Simulation summary

crystal & space group & method & ΔH$_{mix}$ relative to Zr$_{3}$SiO$_{8}$ (P$\bar{4}$3m) and Hf$_{3}$SiO$_{8}$ (P$\bar{4}$3m) [meV per atom] \\
\hline
tetragonal ordered Hf$_{2.5}$Zr$_{0.5}$SiO$_{8}$ & #119 & PBEsol & 0.352 \\